Simulation summary

Formula	Symmetry	System	Functional	¹⁴N isotropic hyperfine coupling constant [MHz]	¹⁴N anisotropic hyperfine constant b (A∥ = a + 2b) [MHz]	¹⁴N nuclear quadrupole coupling constant [MHz]	Nuclear quadrupole coupling asymmetry η	Site spin magnetisation (Voronoi-cell integration) [electrons]	N_s↑ − N_s↓ in the atom's PAW sphere [electrons]
wurtzite AlN	P63mc	defect pair of Ge on the Al site and an Al vacancy, charge 0, spin 1, about C1 symmetry, nucleus: N with 3 Al at 1.87 to 1.88 Å, with the most spin	HSE06	15.0	18.3	5.35	0.04	0.809	0.021